DFT results

With harmonic transition-state theory on optB88-vdW//rev-vdW-DF2, we obtain for the reaction Ru(CF3C(O)CC(CF3)O)(hfac)(CO)2* → Ru(hfac)(CO)2* + CF3C(O)CC(CF3)O* on Ru(0001) (hfac: hexafluoroacetylacetonate) (remark: the same calculation in rev-vdW-DF2 missed its lab check on barriers; close to its periodic image, so may depend on the cell's size) a log₁₀ of the forward rate constant kf (s⁻¹) at 200 °C of 3.5, a log₁₀ of the forward rate constant kf (s⁻¹) at 300 °C of 5.1, a log₁₀ of the forward rate constant kf (s⁻¹) at 400 °C of 6.2 and a log10 of the backward rate constant in site⁻¹ s⁻¹ at 300 °C and unit coverages of -0.3.